First-principles data

r2SCAN+rVV10 gives C8H14CuO12 (space group P2_1) a bulk modulus of 27 GPa.
DFT (r2SCAN) gives Ca2LaCu2Al7 (space group R-3m) a bulk modulus of 76 GPa.
DFT (r2SCAN) gives diplutonium trioxide (space group Ia-3) a bulk modulus of 125 GPa.
DFT (r2SCAN) gives Mn2Pd3 (space group I4/mmm) a bulk modulus of 147 GPa.
DFT (r2SCAN) gives Ti2CrAu (space group P4/mmm) a bulk modulus of 138 GPa.
DFT (r2SCAN) predicts that CaPd8 intermetallic (space group I4/mmm) has a bulk modulus of 145 GPa.
r2SCAN+rVV10 gives Sr2NiRh intermetallic (space group R3m) a bulk modulus of 28 GPa.
DFT (r2SCAN) gives GdY7O12 (gadolinium yttrium oxide) (space group I2_12_12_1) a bulk modulus of 148 GPa.
r2SCAN+rVV10 predicts that Ba3CaSe4 (space group P4/mmm) has a bulk modulus of 42 GPa.
DFT (r2SCAN) gives Y2TaRu5Si2 (yttrium tantalum ruthenium silicide) (space group P4/mbm) a bulk modulus of 201 GPa.
DFT (r2SCAN) gives Li2MnSnS4 (lithium manganese tin sulfide) (space group Pc) a bulk modulus of 39 GPa.
r2SCAN+U predicts that ZnInMoF6 (zinc indium molybdenum fluoride) (space group P312) has a bulk modulus of 38 GPa.
DFT (r2SCAN) predicts that MnCoNiIn (space group F-43m) has a bulk modulus of 145 GPa.
DFT (r2SCAN) gives Ag4Au5 intermetallic (space group I4/mmm) a bulk modulus of 131 GPa.
r2SCAN+U gives BaZnCo2F8 (barium zinc cobalt fluoride) (space group P-1) a bulk modulus of 53 GPa.
r2SCAN+U predicts that K3FeO3 (potassium iron oxide) (space group C2/m) has a bulk modulus of 43 GPa.
DFT (r2SCAN) gives PtAu3 intermetallic (space group R-3m) a bulk modulus of 181 GPa.
DFT (r2SCAN) predicts that Zr5SnSi2 (space group I4/mcm) has a bulk modulus of 123 GPa.
DFT (r2SCAN) predicts that Hf2ZrO (space group Cc) has a bulk modulus of 152 GPa.
DFT (r2SCAN) gives Sr4InSn3 (space group Pmm2) a bulk modulus of 35 GPa.
r2SCAN+rVV10 gives Ca5SnTe6 (space group C2/m) a bulk modulus of 42 GPa.
r2SCAN+rVV10 predicts that GaPSe4 (space group C2/c) has a bulk modulus of 15 GPa.
DFT (r2SCAN) gives Fe7Pt6 intermetallic (space group R-3m) a bulk modulus of 211 GPa.
r2SCAN+rVV10 gives zirconium(IV) telluride (space group R-3m) a bulk modulus of 25 GPa.